Computed values

According to MS-B86bl, LaPt2Au2 (Immm, No. 71) has a formation energy from the elements of -0.6 eV/atom. According to HSE06, SrScAgTe3 (Cmcm) has a formation energy from the elements of -1.3 eV/atom.